WS2, sheet, +1% biaxial strain in its plane by WC → calculated bandgap 1.79 eV
InGaAlAs3 [#156] by HSE06 → calculated bandgap 1.04 eV
CaLaAuSi3 [#38], -0.75% biaxial strain in the (001) plane by r2SCAN → calculated bandgap 0.00 eV
Mg2Cu [P6222], +2% uniaxial strain along [1-100] by r2SCAN → calculated bandgap 0.00 eV; vs experimental value: unstrained Mg2Cu (Fddd): band gap 0 eV (metallic, no gap)
GaSc3O6 [#146], +0.5% biaxial strain in the (0001) plane by GW (G0W0 from PBE) → calculated bandgap 6.38 eV
ScBiSe2Te, nanosheet by PBEsol → calculated bandgap 0.73 eV
CdHgSe2 [#156] by HSE06 → calculated bandgap 0.56 eV
La2NiCdSb4 [#115] by r2SCAN → calculated bandgap 0.00 eV
FePtPdNi [#47], -1% uniaxial strain along [010] by WC → calculated bandgap 0.00 eV
Ta3VO10 [#6] by HSE06 → calculated bandgap 2.91 eV
CaTiO3 [Pm-3m], on the lattice of CaSnO3 by PBE0 → calculated bandgap 3.79 eV; vs experimental value: unstrained CaTiO3 (perovskite): band gap 3.5 eV (approximate value)
NaCl-type silver(I) iodide by HSE06 → calculated bandgap 1.65 eV; vs experimental value: AgI (phase not stated): band gap 2.8 eV (direct)